Simulation summary

Crystal & System & Method & Remark & Result \\
\hline
the gas-phase reaction WO2Br2 + NH3 → WO2Br(NH2) + HBr & - & ωB97M(2)//PBE0-D3(BJ) & not checked against measurements & reaction enthalpy at 298 K 42.2 kJ/mol \\
Al(CH$_{3}$)$_{3}$ + AlH$_{3}$ → AlH(CH$_{3}$)$_{2}$ + AlH$_{2}$(CH$_{3}$) (gas-phase ligand exchange) & - & ωB97M-V//ωB97X-D3(BJ) & not checked against measurements & reaction enthalpy at 298 K -0.6 kJ/mol; Gibbs energy of reaction at 100 °C and 1 bar -10.7 kJ/mol; Gibbs energy of reaction at 200 °C and 1 bar -13.5 kJ/mol; Gibbs energy of reaction at 300 °C and 1 bar -16.2 kJ/mol; Gibbs energy of reaction at 400 °C and 1 bar -18.9 kJ/mol \\
silylation channel of the gas-phase MoO$_{2}$Br$_{2}$ + Si$_{2}$H$_{6}$ reaction leading to MoO$_{2}$(SiH$_{3}$)Br + SiH$_{3}$Br & - & PW6B95-D3(BJ)//ωB97X-D3(BJ) & not checked against measurements; a species has a lower, rearranged form & reaction enthalpy at 298 K 32.1 kJ/mol \\
gas-phase reaction Al(CH3CH(CH3)O)(CH3)2 + cyclo[OSiH2OSiH2] → Al(OSiH2OSiH2CH3)(CH3CH(CH3)O)(CH3) & second reactant: a molecular model of a siloxane ring of two Si; surface modeled: silica & PW6B95-D3(BJ)//ωB97X-D3(BJ) & not checked against measurements; the new group bends back onto the metal, which a surface may not allow & reaction enthalpy at 298 K -197.1 kJ/mol \\
gas-phase reaction BCl2(OEt) → BCl2(OH) + C2H4 & - & PBE0-D3(BJ) & not checked against measurements & reaction enthalpy at 298 K 75.0 kJ/mol; reaction entropy at 298 K and 1 bar 153 J/(mol K) \\
gas-phase reaction SiH3OCH(CH2N(CH3)2)(CH3) → CH3N(CH3)CH2C(CH3)O + SiH4 & - & ωB97M-V//PBE0-D3(BJ) in PySCF & not checked against measurements & reaction enthalpy at 298 K 148.0 kJ/mol \\
gas-phase reaction WCl4 + NH3 → WCl3(NH2) + HCl & - & r2SCAN-D4//PBE0-D3(BJ) & not checked against measurements & reaction enthalpy at 298 K 47.8 kJ/mol \\
RhH(CO)$_{4}$ + SiH$_{2}$Cl$_{2}$ → RhCl(CO)$_{4}$ + SiH$_{3}$Cl (gas-phase ligand exchange) & - & PBE0-D3(BJ)//ωB97X-D3(BJ) & not checked against measurements & reaction enthalpy at 298 K 93.6 kJ/mol \\
gas-phase reaction SiH3Cl + HF → SiH3F + HCl & - & PBE0-D3(BJ) & - & reaction enthalpy at 298 K -28.3 kJ/mol; reaction entropy at 298 K and 1 bar 1 J/(mol K) \\
gas-phase reaction SiCl(CH3)3 + SiF(OH)(OSiH3)2 → Si(CH3)3(OSiF(OSiH3)2) + HCl & second reactant: a molecular model of a silanol beside a fluoride; surface modeled: silica & PBE0-D3(BJ)//ωB97X-D3(BJ) & not checked against measurements & reaction enthalpy at 298 K -15.4 kJ/mol \\
gas-phase reaction Ti(NEt2)4 + HF → TiF(NEt2)3 + HNEt2 & - & ωB97M(2)//PBE0-D3(BJ) & not checked against measurements & reaction enthalpy at 298 K -123.9 kJ/mol \\
gas-phase reaction Al(Me-amd)(C2H5)2 → Al(Me-amd)(C2H5) + C2H5 & Me-amd: N,N'-dimethylacetamidinate & optB88-vdW//PBE0-D3(BJ) & not checked against measurements & reaction enthalpy at 298 K 311.3 kJ/mol \\